Simulation summary

When MgCd2Zn2Te5 in Imm2, orthorhombic is calculated with DFT (PBEsol), the formation energy is -0.47 eV per atom. We ran MACE-MPA-0 (machine-learned potential) on Mg2Sn3PbAs4 in Pm, monoclinic and found that its formation energy is -0.21 eV per atom. When LuGaO3 in R32 is calculated with HSE06 hybrid DFT (remark: doubtful: it includes the strain energy of another functional's geometry), the formation energy is -2.72 eV per atom. When Ba6Se3TeS2 in C2/m, monoclinic is calculated with MS2 (remark: doubtful: it includes the strain energy of another functional's geometry), the formation energy is -2.17 eV per atom. When RbCuSeTe2 in C2/c, monoclinic is calculated with DFT (PBEsol), the formation energy is -0.36 eV per atom. We ran r2SCAN meta-GGA on caesium lead bromide in R-3c, rhombohedral and found that its formation energy is -1.61 eV per atom. We ran BEEF-vdW on CdHgSTe in Pm, monoclinic and found that its formation energy is -0.27 eV per atom. When PbMgSnTe3 in Imm2, orthorhombic is calculated with DFT-LDA, the formation energy is -0.47 eV per atom. When MgCd2ZnS3O in Pm, monoclinic is calculated with HSE06 hybrid DFT, the formation energy is -1.11 eV per atom. We ran HSE06 hybrid DFT on CdBr3 in C2, monoclinic and found that its formation energy is -0.79 eV per atom. We ran SevenNet-0 (machine-learned potential) on Sr2GeO4 in Fddd and found that its formation energy is -2.56 eV per atom. We ran DFT (PBEsol) on PdSnF6 in R-3m and found that its formation energy is -1.65 eV per atom. We ran r2SCAN meta-GGA on ordered Cs2S0.5Se0.5 in R-3m, rhombohedral and found that its formation energy is -1.26 eV per atom. We ran DFT (PBEsol) on Ca2Cu2SiGe in P-6m2, hexagonal and found that its formation energy is -0.42 eV per atom. We ran DFT-LDA on Sc3InGaN5 in Imm2, orthorhombic (remark: doubtful: it includes the strain energy of another functional's geometry) and found that its formation energy is -1.41 eV per atom. When RbGaBr3 in C2/m is calculated with DFT (PBEsol), the formation energy is -1.35 eV per atom. When Sc3S2 in R-3m, rhombohedral is calculated with HSE06 hybrid DFT (remark: doubtful: it includes the strain energy of another functional's geometry), the formation energy is -1.65 eV per atom. We ran PET-MAD-S 1.6 (machine-learned potential) on ordered CdS0.2Se0.8 in I-4m2, tetragonal and found that its formation energy is -0.77 eV per atom. We ran DFT-LDA on Rh2CoNi in C2/m, monoclinic (remark: doubtful: it includes the strain energy of another functional's geometry) and found that its formation energy is 0.12 eV per atom. We ran r2SCAN+D3(BJ) on Na2CdSiSe4 in I-4, tetragonal and found that its formation energy is -0.92 eV per atom. When Be2ZnSe3 in Cc, monoclinic is calculated with rSCAN (remark: doubtful: it includes the strain energy of another functional's geometry), the formation energy is -0.90 eV per atom. We ran PET-MAD-S 1.6 (machine-learned potential) on Cd3GeN in Pm-3m, cubic and found that its formation energy is 0.48 eV per atom. When CaPd2SiAs in I4mm, tetragonal is calculated with PET-OMat-S (machine-learned potential), the formation energy is -0.80 eV per atom. When ScInTe2 in P6_3/mmc, hexagonal is calculated with DFT-LDA, the formation energy is -0.89 eV per atom. When In2SbS in P4/mmm, tetragonal is calculated with PET-OMAD-S (machine-learned potential), the formation energy is -0.24 eV per atom. When Y4Pt3Pd in P4/mmm, tetragonal is calculated with rMS-RPBEl, the formation energy is -1.12 eV per atom. When InGaBAs3 in Cm, monoclinic is calculated with RPA@r2SCAN, the formation energy is -0.15 eV per atom. We ran DFT (PBEsol) on In2GaAl3As6 in P-4m2, tetragonal and found that its formation energy is -0.32 eV per atom. We ran DFT (PBEsol) on Sr2BiTaO6 in R-3 and found that its formation energy is -2.60 eV per atom. We ran PET-OMat-S (machine-learned potential) on GaSb2BP4 in Pm and found that its formation energy is -0.03 eV per atom. We ran optB88-vdW on BaPdAs2 in Cmcm and found that its formation energy is -0.81 eV per atom. When cubic caesium potassium antimonide is calculated with DFT (PBEsol), the formation energy is -0.42 eV per atom.